{"compound": "indium gallium oxide (amorphous, 1 In per 1 Ga)", "system": "O atom (bonded to 1 In and 2 Ga; 3.58 Å from the defect) at an O vacancy holding two H (charge +2; as one H on metal and a hydroxyl; the missing O was bonded to 3 In and 1 Ga; nearest metals In at 2.0 Å, In at 2.2 Å, Ga at 2.4 Å, In at 2.8 Å and In at 3.8 Å)", "method": "LAK on r2SCAN geometries", "remark": "such values missed their lab check; a learned potential made the glass", "¹⁷O quadrupole coupling constant (C_Q) [MHz]": 4.65}
{"compound": "reaction Ni(CH2CHCH2)(Cp)* → Ni(Cp)* + CH2CHCH2* on Ni-terminated δ-Ni2Si(100) (axes b < a < c) precovered with 7.6 H per nm²", "system": "surface cell area 1.05 nm²", "method": "rev-vdW-DF2", "remark": "this method missed its lab check on clean surfaces' barriers; the layer rearranges into a higher form than its reference, and a lower one may exist; close to its periodic image, so may depend on the cell's size; a lower path may have been missed; only an estimate, as no saddle converged", "transition-state energy referenced to the vapour-phase reactant [eV]": -1.37}
{"compound": "monoclinic ZrO2", "system": "tantalum-scandium pair (Ta_Zr–Sc_Zr), charge -1, spin 1/2, about C1 symmetry, nucleus: O with 3 Zr at 2.15 to 2.27 Å and 1 Ta at 2.16 Å, 2.16 Å from the atom with the most spin", "method": "r2SCAN on HSE06 geometries", "¹⁷O quadrupole coupling constant [MHz]": -1.21, "∫(ρ↑ − ρ↓) dV over the atom's Voronoi cell [electrons]": 0.037}
{"compound": "Fe at the coincidence interface of Ru(0001) with β-Si3N4(0001)", "system": "substituting on the most compressed Ru site, one solute atom per 1.58 nm², matched at 25:3 surface cells, rotated by 30°, Si3N4 strained by 2.6% and 2.6%", "method": "DFT (r2SCAN)", "remark": "not checked against measurements; an idealized interface, with no sites tried inside the Si3N4", "segregation energy relative to a substitutional site in bulk Ru (negative = favorable segregation) [eV]": -0.41}
{"compound": "substitutional F at the O site in amorphous InGaZnO4 quenched at 3 K/ps", "system": "where the removed O had bonds to Ga (1.85 Å), Zn (1.96 Å) and In (2.16 and 2.38 Å)", "method": "HISS", "remark": "a learned potential made the glass; not checked against measurements; one site in one model", "Fermi level, counted upwards from the conduction band minimum, at which the ion takes two electrons and parts into a neutral O vacancy and a distant ion (charge +1) [eV]": -0.10}
{"compound": "Ni", "space_group": "Fm-3m", "system": "(7 -1 1) surface, unreconstructed, vicinal to (100)", "method": "LDA on rescaled PBEsol geometries", "remark": "not checked against measurements", "surface energy σ [J/m^2]": 2.97}
{"compound": "Si2N2O", "space_group": "Cmc21, no. 36", "system": "phosphorus-carbon pair (P_Si–C_N), energetically preferred configuration in each charge state", "method": "hybrid DFT (HSE06)", "remark": "the pair may not be bound; not checked against measurements", "defect level E(0/-2) − E_v, hydrostatic strain with ΔV/V₀ = -1.5% [eV]": 5.736, "defect level E(0/-2) − E_v, hydrostatic strain with ΔV/V₀ = +1.5% [eV]": 5.536, "(0/-2) charge transition level above the VBM at -2% biaxial strain in the (001) plane [eV]": 5.942, "(0/-2) charge transition level above the VBM at +2% biaxial strain in the (001) plane [eV]": 5.355, "defect level E(0/-2) − E_v, uniaxially stressed along [100] to -1% strain [eV]": 5.679, "defect level E(0/-2) − E_v, uniaxially stressed along [100] to +1% strain [eV]": 5.582}
{"compound": "SiH2I2* dissociation into SiH2I* and I* on Si-terminated NbSi2(10-12) with 16.3 preadsorbed F atoms per nm²", "system": "surface cell area 1.53 nm²", "method": "r2SCAN+rVV10//rev-vdW-DF2", "remark": "not checked against measurements; the surface itself rearranges; it may split as it lands; the layer rearranges into a higher form than its reference, and a lower one may exist; an adsorbed state may be short-lived; the layer has a lower arrangement that the search missed; may include a further rebuilding of the surface", "reaction energy with each species adsorbed separately [eV]": 1.12}
{"compound": "protolysis transition state (RhF6 + (CH3)3CNH2 → Rh((CH3)3CNH)F5 + HF, gas phase)", "system": "quartet spin surface", "method": "ωB97X-D3(BJ)", "d(Rh–F) of the breaking bond [Å]": 2.75, "bond order (Mayer) of the Rh–F bond undergoing cleavage": 0.16, "d(H–N) of the breaking bond [Å]": 1.61, "bond order (Mayer) of the H–N bond undergoing cleavage": 0.12, "bond-forming Rh···N distance [Å]": 2.75, "Mayer bond order between the bond-forming Rh and N atoms": 0.19}
{"compound": "indium gallium oxide (amorphous, 3 In per 1 Ga)", "system": "In atom (bonded to 6 O at 2.11 to 2.28 Å), undefected host, quenched structure no. 5", "method": "HSE06 on r2SCAN geometries", "remark": "such values missed their lab check, which had only other elements; a learned potential made the glass; the sign means little, as η is near 1", "¹¹⁵In quadrupole coupling C_Q (eQV_zz/h) [MHz]": -189}
{"compound": "OH-terminated amorphous HfO2 (6.7 OH nm⁻²)", "system": "N atom (bonded to 2 C and Si) of intact adsorbed SiH2(NMe2)2, surface coverage 0.84 nm⁻²", "method": "PBEsol ΔSCF on r2SCAN+rVV10 geometries", "remark": "not checked against measurements; one small patch, and a learned potential made the glass", "core-level N 1s binding-energy shift (relative to N bonded to 2 C and Si in gaseous SiH2(NMe2)2) [eV]": -0.68}
{"compound": "a Ge dangling bond (backed by two Si and one Ge) near the interface of SiO2 on relaxed Si0.25Ge0.75(001)", "system": "0.9 Å into the Si0.25Ge0.75 from interface 1, total charge 0, reaction: Ge-H + H2O → Ge-OH + H2", "method": "RPBE", "remark": "one path at one site in one model; an end point may not be fully relaxed; the products have a lower arrangement; not checked against measurements", "E_a,rev [eV]": 0.74}